[PBEsol+U+SOC] NiSiO3 (R-3): highest spin magnetic moment among all atomic sites = 1.754 μB, magnitude of the largest atomic orbital magnetic moment = 0.172 μB
[mBEEF] Rb2VCl3F (Immm), +1.6% uniaxial strain along [001] (remark: not the ground state): highest spin magnetic moment among all atomic sites = 2.701 μB
[r2SCAN0] rhombohedral CsOsF6 (R-3), [1-100] axis strained by +3%, remaining dimensions unchanged: highest spin magnetic moment among all atomic sites = 2.396 μB
[MS0] rhombohedral RbOsF6 (R-3): highest spin magnetic moment among all atomic sites = 2.262 μB